{"formula": "SiC", "sg": "F-43m", "case": "Si-site V in the core of the 30° Si-core Shockley partial, Burgers vector 1/6⟨112⟩, line along ⟨110⟩, glide plane (111), core structure: glide set, with its core atoms paired along the line, one defect per 12.3 Å of line", "xc": "HSE06 on r²SCAN geometries", "remark": "the same calculation in r2SCAN missed its lab check in Si", "binding energy to the dislocation (positive = attractive) for a mid-gap Fermi level, charge state 0 at the core and +1 in the bulk [eV]": 0.61, "segregation energy to the dislocation for charge state +1, sign chosen so that positive means attraction [eV]": 0.40, "segregation energy to the dislocation for charge state 0, sign chosen so that positive means attraction [eV]": 0.66}
{"formula": "Si", "sg": "Fd-3m", "case": "interstitial Ga at the Lomer edge dislocation, Burgers vector 1/2⟨110⟩, line along ⟨110⟩, glide plane (001), core structure: 5/7 ring, one defect per 15.4 Å of line", "xc": "HSE06 on r²SCAN geometries", "remark": "the same calculation in r2SCAN missed its lab check; the crystal between the cell's cores is strongly sheared", "binding energy to the dislocation (positive = attractive) at a Fermi level 0.23 eV above the VBM [eV]": 1.49, "binding energy to the dislocation (positive = attractive) at a Fermi level 0.93 eV above the VBM [eV]": 1.93}